DFT results

We ran PBEsol at r2SCAN's lattice on a N atom occupying an O lattice site in beta-Ga₂O₃ [C2/m, monoclinic] (0 charge state, 3-fold coordinated O site, Cs symmetry) and found that its mean N–Ga distance (defect N to 3 Ga neighbours) is 1.895 angstrom.